Computed values

When the reaction Ru(cyclo[C(CH2)CHCHCHCH])(MeCp)* → Ru(MeCp)* + cyclo[C(CH2)CHCHCHCH]* on Ru(0001) is calculated with harmonic transition-state theory on rev-vdW-DF2 (remark: this method missed its lab check on barriers; an adsorbate's ring lies on the surface, and has nearly left its metal), the base-10 logarithm of the forward reaction rate constant in s⁻¹ at 200 °C is 12.6, the base-10 logarithm of the forward reaction rate constant in s⁻¹ at 300 °C is 12.7 and the base-10 logarithm of the forward reaction rate constant in s⁻¹ at 400 °C is 12.8.